formula  symmetry  case  theory  remark  result
4H-SiC  P63mc  Pt on Si's site, 4H polytype, hexagonal (h) Si site, charge +2, no free-carrier scattering, 1e20 defects/cm³  HSE06 (partly with r2SCAN force constants) + T-matrix and Boltzmann transport  the same calculation in r2SCAN missed its lab check on dopants that give free carriers; the defect's scattering is probably a little low; from a small supercell, whose images affect the defect strongly  κ_L (⊥ c, 300 K) 147 W/(m·K); lattice contribution to the thermal conductivity in the c direction at 300 K 129 W/(m·K)
zincite (zinc monoxide)  -  point defect Ni_Zn, charge +1, 3 unpaired electrons, no free-carrier scattering, 1e20 defects/cm³  HSE06 (partly with r2SCAN force constants) + T-matrix and Boltzmann transport  the same calculation in r2SCAN missed its lab check on dopants that give free carriers; the defect's scattering is probably a little low; leaves out scattering by the defect's spin or reorientation  κ_L (⊥ c, 300 K) 49.3 W/(m·K); lattice contribution to the thermal conductivity in the c direction at 300 K 50.7 W/(m·K)
alpha-aluminum(III) oxide  R-3c, rhombohedral  point defect W_Al, charge +3, no free-carrier scattering, averaged over directions  PBEsol (partly with r2SCAN force constants) + T-matrix and Boltzmann transport  the same calculation in r2SCAN missed its lab check on dopants that give free carriers; the defect's scattering is probably a little low  lattice heat conductivity for 1 × 10¹⁷ defects per cubic centimetre at 300 K 36.4 W/(m·K); lattice thermal conductivity at 300 K for a defect concentration of 1 × 10¹⁸ cm⁻³ 36.0 W/(m·K); phonon thermal conductivity at 300 K and a defect density of 1 × 10¹⁹ cm⁻³ 33.0 W/(m·K); lattice thermal conductivity (LTC) with 1 × 10^20 defects/cm^3 at T = 300 K 22.0 W/(m·K); lattice thermal conductivity at 300 K for a defect concentration of 1 × 10²¹ cm⁻³ 8.59 W/(m·K)
cubic diamond (carbon)  -  point defect Zn_C, charge -2, no free-carrier scattering, 1e20 defects/cm³  PBEsol (partly with r2SCAN force constants) + T-matrix and Boltzmann transport  the same calculation in r2SCAN missed its lab check on dopants that give free carriers; from a small supercell, whose images affect the defect strongly  κ_L (300 K, defect mass perturbation only) 636 W/(m·K); κ_L (300 K, defect IFC perturbation only) 985 W/(m·K)